DFT results

According to r2SCAN+rVV10, Pm-3m TbZn(100) on P2/c InTaO4(010) has a shortest distance across the interface of 2.28 Å and an interfacial dipole shift of -0.173 eV.
According to r2SCAN+rVV10 with HSE06 band edges, the CaF2(110)/ZnO(11-20) interface, lattice match 3 has a valence band offset E_v(film) − E_v(substrate) of -2.74 eV and a conduction band offset E_c(film) − E_c(substrate) of 4.23 eV.
At the r2SCAN+rVV10 with HSE06 band edges level, the CaWO4(101)/ZnO(10-10) interface shows a valence band offset E_v(film) − E_v(substrate) of -1.23 eV and a conduction band offset E_c(film) − E_c(substrate) of 1.83 eV.
At the r2SCAN+rVV10 with HSE06 band edges level, Im-3m W(110) on Pmc21 AlGaN2(110) [wurtzite (10-10)], fit 3 (remark: this method failed a lab check: a barrier's change between two metals on one substrate) shows an n-type Schottky barrier of 1.70 eV and a p-type Schottky barrier of 2.69 eV.
According to r2SCAN+rVV10, SrF2(111) grown on CdBr2(0001) [4H polytype] has a work of separation per unit area of 0.258 J/m2, a shortest distance across the interface of 3.46 Å and an interfacial dipole shift of 0.350 eV.
At the r2SCAN+rVV10 with HSE06 band edges level, Pnma TlAgTe(100) on P-3m1 AgScSe2(10-12) shows a valence band offset E_v(film) − E_v(substrate) of 0.00419 eV and a conduction band offset E_c(film) − E_c(substrate) of -0.467 eV.
At the DFT-r2SCAN level, BeTe(001) contacted by Sb shows a specific interface energy γ_i of 0.706 J/m2.
At the r2SCAN+rVV10 level, RuO2(110) grown on CoSi2(110) shows a work of separation per unit area of 2.75 J/m2, a shortest distance across the interface of 1.72 Å and a ΔΦ (film relative to the substrate) of 0.479 eV.